Ta2CoP (Amm2, no. 38) | vdW-DF-cx | density of states within about 0.2 eV of the Fermi energy: 0.907 states/eV per atom | Fermi-surface average of vF: 2.786 10⁵ m/s
Co2SiGe2 (P-3m1, no. 164) | HISS | density of states within about 0.2 eV of the Fermi energy: 0.225 states/eV per atom
ordered Ta0.5Nb0.5W0.5Mo0.5 (F-43m, no. 216) | DFT-r2SCAN | density of states within about 0.2 eV of the Fermi energy: 0.638 states/eV per atom | Fermi-surface average of vF: 7.391 10⁵ m/s | direction-averaged Drude plasma frequency: 8.030 eV | direction-averaged ρλ: 6.901 10⁻¹⁶ Ω m²
cubic BaFeO3 (Pm-3m, no. 221) | r²SCAN-L | density of states within about 0.2 eV of the Fermi energy: 0.229 states/eV per atom | spin polarization around the Fermi energy: -11.07 % | maximum atom-resolved spin moment: 2.972 Bohr magnetons
ordered Sn1.5Si0.5Pb3 (R3m, no. 160) | DFT-PBEsol | density of states within about 0.2 eV of the Fermi energy: 0.230 states/eV per atom
Ge8SiC (Imm2, no. 44), (001) biaxial strain, ε = -3.6% | DFT (LDA) | density of states within about 0.2 eV of the Fermi energy: 0.110 states/eV per atom
TiO3 (P63/mmc, no. 194) | DFT (LDA) | density of states within about 0.2 eV of the Fermi energy: 0.304 states/eV per atom
In2CO (R-3m, no. 166) | optB86b-vdW | density of states within about 0.2 eV of the Fermi energy: 0.145 states/eV per atom
ZrAuBr6 (P-1, no. 2) | DFT-PBEsol | density of states within about 0.2 eV of the Fermi energy: 0.567 states/eV per atom
MoNb2S6 (R-3, no. 148) | rVV10+SOC | density of states within about 0.2 eV of the Fermi energy: 0.576 states/eV per atom
Cu2PtNiAl2 (P4mm, no. 99) | AM05 | density of states within about 0.2 eV of the Fermi energy: 0.415 states/eV per atom
ZrV3In2C2 (P3m1, no. 156) | PBEsol+SOC | density of states within about 0.2 eV of the Fermi energy: 0.704 states/eV per atom
C49 titanium disilicide (Cmcm, no. 63), +1.5% [001] uniaxial strain | WC | density of states within about 0.2 eV of the Fermi energy: 0.271 states/eV per atom
Mg2Pd3Ga (P-3m1, no. 164) | DFT-HSE06 | density of states within about 0.2 eV of the Fermi energy: 0.313 states/eV per atom
CuAl7 (Pmmm, no. 47) | DFT-PBEsol (remark: doubtful) | density of states within about 0.2 eV of the Fermi energy: 0.381 states/eV per atom
Mg2Pd2Al (Immm, no. 71), +1% [001] uniaxial strain | DFT-r2SCAN | density of states within about 0.2 eV of the Fermi energy: 0.363 states/eV per atom | strain energy: 0.382 meV/atom | tension-positive uniaxial stress: 0.791 GPa
ordered Mg0.25Cd0.75 (I4/mmm, no. 139) | SG4 | density of states within about 0.2 eV of the Fermi energy: 0.356 states/eV per atom | direction-averaged Drude plasma frequency: 9.168 eV | intraband plasma energy for polarisation parallel to the basal plane: 9.085 eV | c-axis unscreened plasma energy: 9.332 eV | direction-averaged ρλ: 8.274 10⁻¹⁶ Ω m² | in-plane ρλ product: 8.498 10⁻¹⁶ Ω m²
RuRh3 (Pmmm, no. 47) | BEEF-vdW | density of states within about 0.2 eV of the Fermi energy: 1.290 states/eV per atom
BaPdZn2In (Imm2), at 2 GPa | HSE12s | density of states within about 0.2 eV of the Fermi energy: 0.493 states/eV per atom
ScPdZn (Cmcm, no. 63) | DFT-PBEsol | density of states within about 0.2 eV of the Fermi energy: 0.575 states/eV per atom | direction-averaged Drude plasma frequency: 4.724 eV | direction-averaged ρλ: 12.54 10⁻¹⁶ Ω m²
MoSSe (P21/m, no. 11) | r²SCAN+rVV10 | density of states within about 0.2 eV of the Fermi energy: 0.193 states/eV per atom
1T-chromium diselenide | DFT-r2SCAN | density of states within about 0.2 eV of the Fermi energy: 0.498 states/eV per atom | Fermi-surface average of vF: 4.644 10⁵ m/s | spin polarization around the Fermi energy: 52.69 % | maximum atom-resolved spin moment: 2.762 Bohr magnetons
orthorhombic Ti3Sn | DFT-PBEsol | density of states within about 0.2 eV of the Fermi energy: 0.954 states/eV per atom
Ta4CoSi (I422, no. 97) | r²SCAN+rVV10 | density of states within about 0.2 eV of the Fermi energy: 0.847 states/eV per atom